Calculated properties

Crystal & Case & Functional & Remark & ¹⁷O quadrupolar coupling constant C_Q [MHz] \\
\hline
low-density non-crystalline InGaZnO$_4$ (mass density 5.24 g/cm³) & O atom (bonded to 2 Ga and 1 Zn; 2.35 Å from the defect) at an O vacancy holding two H (charge +2; as one H on metal and a hydroxyl; the missing O was bonded to 2 In and 1 Ga; nearest metals Ga at 1.8 Å, In at 2.3 Å, In at 2.4 Å, Ga at 3.2 Å and In at 3.4 Å) & HSE06 on r2SCAN geometries & such values missed their lab check; a learned potential made the glass & 5.25 \\